Calculations on CFe₃Pd (space group No. 221) with r2SCAN meta-GGA yield a density of 8.210 g/cm³, a mean distance to the nearest neighbour of 2.094 Å, a lattice constant a of 3.867 Å and a mean distance from the C site to its 6 nearest neighbours of 1.934 Å.
With rVV10, we obtain for BrCsI₃OTa (space group No. 1) a density of 5.608 g/cm³, a mean distance to the nearest neighbour of 2.618 Å, a lattice constant a of 3.983 Å, a lattice constant b of 7.319 Å, a lattice constant c of 8.896 Å and a mean distance from the I site to its first shell of neighbours of 2.813 Å.
With r2SCAN meta-GGA, we obtain for Hf8In (space group I4/mmm) a density of 12.83 g/cm³, a mean distance to the nearest neighbour of 3.107 Å, a lattice constant a of 9.579 Å, a lattice constant c of 4.352 Å and a mean distance from Hf to its 12 nearest neighbours of 3.152 Å.
Calculations on Au₂Pt (space group No. 12) with r2SCAN meta-GGA yield a density of 19.52 g/cm³, a mean distance to the nearest neighbour of 2.847 Å, a lattice constant a of 9.072 Å, a lattice constant b of 4.034 Å, a lattice constant c of 5.780 Å and a β of the conventional cell of 108.7 °.
Calculations on Al₂LiMg₃Zn₆ (space group No. 160) with r2SCAN meta-GGA yield a density of 4.442 g/cm³, a mean distance to the nearest neighbour of 2.726 Å, a lattice constant a of 5.186 Å, a lattice constant c of 25.33 Å, a mean distance from Mg to its 16 nearest neighbours of 3.074 Å and a mean distance from Li to its 16 nearest neighbours of 3.063 Å.
With r2SCAN meta-GGA, we obtain for Al₅PtTaTi (space group No. 25) a density of 7.451 g/cm³, a mean distance to the nearest neighbour of 2.699 Å, a lattice constant a of 3.785 Å, a lattice constant b of 3.840 Å, a lattice constant c of 8.569 Å and a mean distance from the Ta site to its 12 nearest neighbours of 2.828 Å.
With r2SCAN meta-GGA, we obtain for BaS₃Sr₂ (space group No. 164) a density of 3.848 g/cm³, a mean distance to the nearest neighbour of 3.068 Å, a lattice constant a of 4.360 Å, a lattice constant c of 10.71 Å and a mean distance from the S site to its 6 nearest neighbours of 3.087 Å.
Calculations on Mn₄Pd₃Pt (space group No. 123) with r2SCAN meta-GGA (remark: not the ground state) yield a density of 10.15 g/cm³, a mean distance to the nearest neighbour of 2.699 Å, a lattice constant a of 2.985 Å, a lattice constant c of 13.48 Å and a mean distance from the Pt site to its 8 nearest neighbours of 2.701 Å.
With r2SCAN meta-GGA, we obtain for Ag3In2GaS6 (space group C2/m) a density of 4.955 g/cm³, a mean distance to the nearest neighbour of 2.405 Å, a lattice constant a of 6.503 Å, a lattice constant b of 11.33 Å, a lattice constant c of 7.787 Å and a β of the conventional cell of 107.7 °.
Calculations on GaI₄Na (space group No. 82) with r2SCAN meta-GGA yield a density of 3.548 g/cm³, a mean distance to the nearest neighbour of 2.661 Å, a lattice constant a of 7.246 Å, a lattice constant c of 10.70 Å and a mean distance from the Na site to its 4 nearest neighbours of 3.115 Å.
With r2SCAN meta-GGA, we obtain for BaIn₂Mg₂Na (space group No. 164) a density of 3.956 g/cm³, a mean distance to the nearest neighbour of 3.141 Å, a lattice constant a of 5.085 Å, a lattice constant c of 8.221 Å and a mean distance from the Na site to its 12 nearest neighbours of 3.328 Å.
With r2SCAN meta-GGA, we obtain for Al₂CaO₆Zr (space group No. 146) a density of 4.610 g/cm³, a mean distance to the nearest neighbour of 1.937 Å, a lattice constant a of 5.186 Å, a lattice constant c of 13.05 Å and a mean distance from the Al site to its 6 nearest neighbours of 1.912 Å.
Calculations on As₄CoZr₂ (space group No. 115) with r2SCAN meta-GGA yield a density of 7.151 g/cm³, a mean distance to the nearest neighbour of 2.544 Å, a lattice constant a of 3.851 Å, a lattice constant c of 8.474 Å and a mean distance from the Co site to its 4 nearest neighbours of 2.237 Å.
With DFT (PBEsol), we obtain for O₆SrV₂ (space group No. 12) a density of 3.213 g/cm³, a mean distance to the nearest neighbour of 1.797 Å, a lattice constant a of 11.15 Å, a lattice constant b of 3.684 Å, a lattice constant c of 7.313 Å and a β of the conventional cell of 100.9 °.
With HSE06 hybrid DFT, we obtain for Cs₂IrLiO₆ (space group No. 225) a density of 5.969 g/cm³, a mean distance to the nearest neighbour of 2.141 Å, a lattice constant a of 8.546 Å and a mean distance from the Li site to its 6 nearest neighbours of 2.429 Å.
Calculations on Al₅Nb (space group No. 8) with r2SCAN meta-GGA yield a density of 3.892 g/cm³, a mean distance to the nearest neighbour of 2.766 Å, a lattice constant a of 10.28 Å, a lattice constant b of 2.949 Å, a lattice constant c of 6.619 Å and a β of the conventional cell of 104.4 °.